Computed values

According to HSE06 hybrid DFT, nitrogen substituting for oxygen in amorphous indium zinc oxide with In:Zn = 2:1 (at an O site with original In–O bond lengths of 2.09, 2.09 and 2.12 Å) (remark: a learned potential made the glass; not checked against measurements, and a related check on crystals missed; one site in one model; includes a lasting rearrangement of the glass) has a reaction energy of filling the O vacancy (negative if favourable) (from ½N2, charge 0 when empty and -1 when filled, Fermi level at the conduction band minimum) of 1.79 eV and a reaction energy of filling the O vacancy (negative if favourable) (from ½N2, charge +2 when empty and -1 when filled, Fermi level at the conduction band minimum) of 2.93 eV.
According to HSE06 hybrid DFT, fluorine substituting for oxygen in amorphous indium zinc oxide with In:Zn = 1:1 (nearest neighbors of the original O atom: Zn (1.95 Å), In (2.07 Å), Zn (2.08 Å), In (2.14 Å)) (remark: a learned potential made the glass; not checked against measurements; one site in one model) has a reaction energy of filling the O vacancy (negative if favourable) (from ½F2, charge 0 when empty and +1 when filled, Fermi level at the conduction band minimum) of -4.40 eV and a reaction energy of filling the O vacancy (negative if favourable) (from ½F2, charge +2 when empty and +1 when filled, Fermi level at the conduction band minimum) of -4.53 eV.
At the HISS level, nitrogen substituting for oxygen in amorphous indium gallium oxide with In:Ga = 1:1 (at an O site with original In–O bond lengths of 2.05, 2.06 and 2.09 Å) (remark: a learned potential made the glass; not checked against measurements, and a related check on crystals missed; one site in one model) shows a reaction energy of filling the O vacancy (negative if favourable) (from ½N2, charge 0 when empty and -1 when filled, Fermi level at the conduction band minimum) of 0.60 eV and a reaction energy of filling the O vacancy (negative if favourable) (from ½N2, charge +2 when empty and -1 when filled, Fermi level at the conduction band minimum) of -1.52 eV.
According to HSE06 (relaxed in HSE06), Cl on O's site in amorphous Ga2O3 (at an O site originally bonded to Ga at 1.83 Å, Ga at 1.91 Å, Ga at 1.92 Å) (remark: a learned potential made the glass; not checked against measurements; one site in one model) has a reaction energy of filling the O vacancy (negative if favourable) (from ½Cl2, charge 0 when empty and +1 when filled, Fermi level at the conduction band minimum) of -0.90 eV and a reaction energy of filling the O vacancy (negative if favourable) (from ½Cl2, charge +2 when empty and +1 when filled, Fermi level at the conduction band minimum) of -2.31 eV.
At the HSE06 (relaxed in HSE06) level, Cl_O in a-InGaZnO4 (cooling rate 3 K/ps) (at an O site with original Ga–O bond lengths of 1.89, 1.89 and 1.92 Å) (remark: a learned potential made the glass; not checked against measurements; one site in one model; includes a lasting rearrangement of the glass) shows a reaction energy of filling the O vacancy (negative if favourable) (from ½Cl2, charge 0 when empty and +1 when filled, Fermi level at the conduction band minimum) of -2.02 eV and a reaction energy of filling the O vacancy (negative if favourable) (from ½Cl2, charge +2 when empty and +1 when filled, Fermi level at the conduction band minimum) of -0.52 eV.
According to r2SCAN meta-GGA, nitrogen substituting for oxygen in amorphous indium gallium zinc oxide (In:Ga:Zn = 1:3:2) (at an O site with original Ga–O bond lengths of 1.87, 1.87 and 1.88 Å) (remark: a learned potential made the glass; not checked against measurements, and a related check on crystals missed; one site in one model) has a reaction energy of filling the O vacancy (negative if favourable) (from ½N2, charge 0 when empty and -1 when filled, Fermi level at the conduction band minimum) of -0.89 eV and a reaction energy of filling the O vacancy (negative if favourable) (from ½N2, charge +2 when empty and -1 when filled, Fermi level at the conduction band minimum) of -1.68 eV.
At the HISS level, fluorine substituting for oxygen in amorphous indium gallium oxide with In:Ga = 3:1 (O site originally coordinated by Ga (1.95 Å) and three In (2.14, 2.26 and 2.45 Å)) (remark: a learned potential made the glass; not checked against measurements; one site in one model) shows a reaction energy of filling the O vacancy (negative if favourable) (from ½F2, charge 0 when empty and +1 when filled, Fermi level at the conduction band minimum) of -4.94 eV and a reaction energy of filling the O vacancy (negative if favourable) (from ½F2, charge +2 when empty and +1 when filled, Fermi level at the conduction band minimum) of -5.06 eV.
At the HSE06 (relaxed in HSE06) level, fluorine substituting for oxygen in amorphous indium gallium zinc oxide (In:Ga:Zn = 1:3:6) (at an O position whose bonds measured 1.82 and 1.83 Å to Ga and 1.98 Å to Zn before the defect was introduced) (remark: a learned potential made the glass; not checked against measurements; one site in one model) shows a reaction energy of filling the O vacancy (negative if favourable) (from ½F2, charge 0 when empty and +1 when filled, Fermi level at the conduction band minimum) of -3.54 eV and a reaction energy of filling the O vacancy (negative if favourable) (from ½F2, charge +2 when empty and +1 when filled, Fermi level at the conduction band minimum) of -4.96 eV.
According to HSE06 (relaxed in HSE06), fluorine substituting for oxygen in amorphous indium gallium zinc oxide (In:Ga:Zn = 5:1:3) (O site originally coordinated by Zn (2.06 Å) and three In (2.09, 2.12 and 2.46 Å)) (remark: a learned potential made the glass; not checked against measurements; one site in one model) has a reaction energy of filling the O vacancy (negative if favourable) (from ½F2, charge 0 when empty and +1 when filled, Fermi level at the conduction band minimum) of -4.48 eV.
According to r2SCAN meta-GGA, Cl on O's site in amorphous In-Ga oxide (In:Ga = 1:2) (at an O site originally bonded to Ga at 1.82 Å, In at 2.10 Å, In at 2.21 Å) (remark: a learned potential made the glass; not checked against measurements; one site in one model) has a reaction energy of filling the O vacancy (negative if favourable) (from ½Cl2, charge 0 when empty and +1 when filled, Fermi level at the conduction band minimum) of -2.53 eV and a reaction energy of filling the O vacancy (negative if favourable) (from ½Cl2, charge +2 when empty and +1 when filled, Fermi level at the conduction band minimum) of -2.73 eV.
At the r2SCAN meta-GGA level, nitrogen substituting for oxygen in amorphous indium gallium zinc oxide (In:Ga:Zn = 2:1:2) (parent site O, CN = 3: Zn (1.97 Å), In (2.04 Å), In (2.09 Å)) (remark: a learned potential made the glass; not checked against measurements, and a related check on crystals missed; one site in one model; in a larger cell the conduction band may take its electrons) shows a reaction energy of filling the O vacancy (negative if favourable) (from ½N2, charge 0 when empty and -1 when filled, Fermi level at the conduction band minimum) of 1.18 eV and a reaction energy of filling the O vacancy (negative if favourable) (from ½N2, charge +2 when empty and -1 when filled, Fermi level at the conduction band minimum) of 1.24 eV.
At the r2SCAN meta-GGA level, F on O's site in amorphous In-Zn oxide (In:Zn = 5:1) (at an O site originally bonded to In at 2.08 Å, In at 2.17 Å, In at 2.28 Å, In at 2.29 Å) (remark: a learned potential made the glass; not checked against measurements; one site in one model) shows a reaction energy of filling the O vacancy (negative if favourable) (from ½F2, charge +2 when empty and +1 when filled, Fermi level at the conduction band minimum) of -2.87 eV.
At the HSE06 hybrid DFT level, chlorine substituting for oxygen in amorphous gallium zinc oxide with Ga:Zn = 1:1 (at an O position whose bonds measured 1.83 and 1.84 Å to Ga and 1.98 Å to Zn before the defect was introduced) (remark: a learned potential made the glass; not checked against measurements; one site in one model) shows a reaction energy of filling the O vacancy (negative if favourable) (from ½Cl2, charge 0 when empty and +1 when filled, Fermi level at the conduction band minimum) of -1.17 eV and a reaction energy of filling the O vacancy (negative if favourable) (from ½Cl2, charge +2 when empty and +1 when filled, Fermi level at the conduction band minimum) of -3.15 eV.
According to HSE06 hybrid DFT, nitrogen substituting for oxygen in amorphous gallium zinc oxide with Ga:Zn = 2:1 (at an O position whose bonds measured 1.81 and 1.88 Å to Ga and 1.99 Å to Zn before the defect was introduced) (remark: a learned potential made the glass; not checked against measurements, and a related check on crystals missed; one site in one model) has a reaction energy of filling the O vacancy (negative if favourable) (from ½N2, charge 0 when empty and -1 when filled, Fermi level at the conduction band minimum) of -0.18 eV and a reaction energy of filling the O vacancy (negative if favourable) (from ½N2, charge +2 when empty and -1 when filled, Fermi level at the conduction band minimum) of -0.37 eV.
At the HISS level, fluorine substituting for oxygen in amorphous indium gallium zinc oxide (In:Ga:Zn = 2:1:3) (parent site O, CN = 3: Zn (1.89 Å), In (2.05 Å), In (2.12 Å)) (remark: a learned potential made the glass; not checked against measurements; one site in one model) shows a reaction energy of filling the O vacancy (negative if favourable) (from ½F2, charge 0 when empty and +1 when filled, Fermi level at the conduction band minimum) of -5.06 eV and a reaction energy of filling the O vacancy (negative if favourable) (from ½F2, charge +2 when empty and +1 when filled, Fermi level at the conduction band minimum) of -5.27 eV.
At the HISS level, N on O's site in amorphous In2O3 (at an O site originally bonded to In at 2.17 Å, In at 2.18 Å, In at 2.29 Å, In at 2.37 Å) (remark: a learned potential made the glass; not checked against measurements, and a related check on crystals missed; one site in one model) shows a reaction energy of filling the O vacancy (negative if favourable) (from ½N2, charge +2 when empty and -1 when filled, Fermi level at the conduction band minimum) of 2.41 eV.
According to HISS, fluorine substituting for oxygen in amorphous indium zinc oxide with In:Zn = 1:3 (at the oxygen site with four zinc nearest neighbours at 1.96, 1.96, 2.00 and 2.05 Å prior to defect formation) (remark: a learned potential made the glass; not checked against measurements; one site in one model) has a reaction energy of filling the O vacancy (negative if favourable) (from ½F2, charge 0 when empty and +1 when filled, Fermi level at the conduction band minimum) of -4.94 eV and a reaction energy of filling the O vacancy (negative if favourable) (from ½F2, charge +2 when empty and +1 when filled, Fermi level at the conduction band minimum) of -5.58 eV.
At the HSE06 (relaxed in HSE06) level, chlorine substituting for oxygen in amorphous gallium zinc oxide with Ga:Zn = 1:5 (at an O position whose bonds measured 1.80 and 1.82 Å to Ga and 1.96 Å to Zn before the defect was introduced) (remark: a learned potential made the glass; not checked against measurements; one site in one model) shows a reaction energy of filling the O vacancy (negative if favourable) (from ½Cl2, charge 0 when empty and +1 when filled, Fermi level at the conduction band minimum) of -0.50 eV and a reaction energy of filling the O vacancy (negative if favourable) (from ½Cl2, charge +2 when empty and +1 when filled, Fermi level at the conduction band minimum) of -2.16 eV.
According to r2SCAN meta-GGA, chlorine substituting for oxygen in amorphous indium gallium zinc oxide (In:Ga:Zn = 2:3:1) (averaged across sites) (remark: a learned potential made the glass; not checked against measurements; the sites that gave a value needn't be typical) has a reaction energy of filling the O vacancy (negative if favourable) (from ½Cl2, charge 0 when empty and +1 when filled, Fermi level at the conduction band minimum) of -1.77 eV and a reaction energy of filling the O vacancy (negative if favourable) (from ½Cl2, charge +2 when empty and +1 when filled, Fermi level at the conduction band minimum) of -1.87 eV.
At the r2SCAN meta-GGA level, Cl on O's site in amorphous In-Ga-Zn oxide (In:Ga:Zn = 10:1:1) (at an O site originally bonded to Ga at 1.84 Å, In at 2.04 Å, In at 2.14 Å) (remark: a learned potential made the glass; not checked against measurements; one site in one model; includes a lasting rearrangement of the glass) shows a reaction energy of filling the O vacancy (negative if favourable) (from ½Cl2, charge 0 when empty and +1 when filled, Fermi level at the conduction band minimum) of -2.24 eV and a reaction energy of filling the O vacancy (negative if favourable) (from ½Cl2, charge +2 when empty and +1 when filled, Fermi level at the conduction band minimum) of -1.84 eV.
According to HSE06 hybrid DFT, fluorine substituting for oxygen in amorphous indium gallium zinc oxide (In:Ga:Zn = 4:1:1) (O site originally coordinated by Zn (1.96 Å) and three In (2.09, 2.14 and 2.20 Å)) (remark: a learned potential made the glass; not checked against measurements; one site in one model) has a reaction energy of filling the O vacancy (negative if favourable) (from ½F2, charge 0 when empty and +1 when filled, Fermi level at the conduction band minimum) of -4.70 eV and a reaction energy of filling the O vacancy (negative if favourable) (from ½F2, charge +2 when empty and +1 when filled, Fermi level at the conduction band minimum) of -4.05 eV.
According to DD-PBE0, Cl on O's site in amorphous Ga-Zn oxide (Ga:Zn = 5:1) (at an O site originally bonded to Ga at 1.87 Å, Ga at 1.93 Å, Ga at 1.95 Å) (remark: a learned potential made the glass; not checked against measurements; one site in one model; includes a lasting rearrangement of the glass) has a reaction energy of filling the O vacancy (negative if favourable) (from ½Cl2, charge 0 when empty and +1 when filled, Fermi level at the conduction band minimum) of -0.37 eV and a reaction energy of filling the O vacancy (negative if favourable) (from ½Cl2, charge +2 when empty and +1 when filled, Fermi level at the conduction band minimum) of -2.23 eV.
At the HSE06 (relaxed in HSE06) level, fluorine substituting for oxygen in amorphous indium gallium zinc oxide (In:Ga:Zn = 3:2:1) (at an O position whose bonds measured 1.85 and 1.88 Å to Ga and 2.20 Å to In before the defect was introduced) (remark: a learned potential made the glass; not checked against measurements; one site in one model) shows a reaction energy of filling the O vacancy (negative if favourable) (from ½F2, charge 0 when empty and +1 when filled, Fermi level at the conduction band minimum) of -4.68 eV and a reaction energy of filling the O vacancy (negative if favourable) (from ½F2, charge +2 when empty and +1 when filled, Fermi level at the conduction band minimum) of -4.04 eV.
According to HSE06 (relaxed in HSE06), chlorine substituting for oxygen in amorphous indium gallium zinc oxide (In:Ga:Zn = 4:2:3) (O site originally coordinated by Zn (2.08 Å) and three In (2.11, 2.18 and 2.21 Å)) (remark: a learned potential made the glass; not checked against measurements; one site in one model) has a reaction energy of filling the O vacancy (negative if favourable) (from ½Cl2, charge 0 when empty and +1 when filled, Fermi level at the conduction band minimum) of -1.24 eV and a reaction energy of filling the O vacancy (negative if favourable) (from ½Cl2, charge +2 when empty and +1 when filled, Fermi level at the conduction band minimum) of -1.16 eV.